Calculated properties

Formula	Symmetry	Theory	Remark	Result
RuNi2Cu2	R-3m, rhombohedral	PBEsol	without LO-TO splitting	top zone-centre optical mode 277 cm^-1
BaPdCu5P2	P4/mmm, tetragonal	PBEsol	-	density of states within about 0.4 eV of the Fermi energy 0.383 states/eV per atom